DFT results

In experiments on SnO (P4/nmm), the band gap is 0.7 eV (indirect, optical absorption). Calculations on alpha-SnO (space group P4/nmm) with HSE06+D3(BJ) (remark: doubtful: the result may owe much to the strain of another method's geometry) yield a calculated bandgap energy of 0.3 eV.
Calculations on the (110) face of NiZnAl4 (space group I41/amd) (6.1 Å thick film) with r2SCAN yield a calculated bandgap energy of 0.0 eV.
Calculations on the (100) face of MnCo4Ni4 (space group I4/mmm) (3.7 Å thick film) with HSE06 yield a calculated bandgap energy of 0.0 eV.
Calculations on FePtTe4 (space group P2/m) with r2SCAN yield a calculated bandgap energy of 0.0 eV.
Calculations on MgZn4Cd3S2Se2Te4 (space group P1) with MN15 yield a calculated bandgap energy of 3.0 eV.
Calculations on RePt3Fe4 (space group Fmm2) with r2SCAN (remark: not the ground state; doubtful) yield a calculated bandgap energy of 0.0 eV.
Calculations on In4AsNSb2 (space group Pm) with HSE12 yield a calculated bandgap energy of 0.0 eV.
With PBEsol, we obtain for Y2ZnIn (space group Fm-3m) a calculated bandgap energy of 0.0 eV.
With HISS, we obtain for RhAl3S6 (space group R-3) a calculated bandgap energy of 2.5 eV.
With HSE06, we obtain for ZrTiFe4Zn40 (space group F-43m) a calculated bandgap energy of 0.0 eV.
Calculations on Pd7InGe2 (space group I4/mmm) with HSE06 yield a calculated bandgap energy of 0.0 eV.
With r2SCAN, we obtain for Pd4CuNiIn6 (space group I4/mmm) a calculated bandgap energy of 0.0 eV.
With SOGGA, we obtain for the (110) face of Pd3InSn2 (space group Cmcm) (12.2 Å thick film) a calculated bandgap energy of 0.0 eV.
Calculations on K2NaNbSe4 (space group I-42m) with LDA yield a calculated bandgap energy of 1.5 eV.
Calculations on zircon-type LuCrO4 with PBEsol yield a calculated bandgap energy of 0.0 eV.
Calculations on the (100) face of TiFe2Co5 (space group I4/mmm) (3.9 Å thick film) with PBEsol (remark: doubtful) yield a calculated bandgap energy of 0.0 eV.
With PBEsol, we obtain for the (101) face of Hf4Ru5Sn (space group P4/mmm) (9.5 Å thick film) a calculated bandgap energy of 0.0 eV.
In the lab, bulk BaSi2 (orthorhombic) shows a band gap of 1.3 eV (polycrystal, resistivity vs temperature). Calculations on the (001) face of cubic BaSi2 (8.3 Å thick film) with HSE06 yield a calculated bandgap energy of 0.0 eV.
Calculations on the (10-10) surface of HfCu2Al (space group P63/mmc) (7.2 Å film) with PBEsol yield a calculated bandgap energy of 0.0 eV.
Calculations on the (110) face of MgZrRhIn (space group F-43m) (4.6 Å thick film) with vdW-DF-C09 yield a calculated bandgap energy of 0.0 eV.
With LAK, we obtain for the (11-20) face of CdAlAsSe (space group R3m) (6.2 Å thick film) a calculated bandgap energy of 1.5 eV.
Calculations on the (110) face of Co2ZnGe (space group P4/mmm) (10.0 Å thick film) with r2SCAN yield a calculated bandgap energy of 0.0 eV.
Calculations on the (001) face of TaIr (space group I41/amd) (10.4 Å thick film) with HSE06 yield a calculated bandgap energy of 0.0 eV.
Calculations on the (010) face of CdZn2O3 (space group Cc) (15.1 Å thick film) with r2SCAN+D4 yield a calculated bandgap energy of 0.8 eV.